Computed values

| crystal | case | theory | shortest distance from the molecule's C to the surface's Cu [Å] | elongation of the molecule's most stretched C-C bond on adsorption [%] | net Bader charge of the adsorbed molecule [e] |
|---|---|---|---|---|---|
| bare Cu(111) surface | 1-hexyne adsorbed, in-plane cell area 0.88 nm² | r2SCAN+rVV10 | 2.02 | 14 | -0.70 |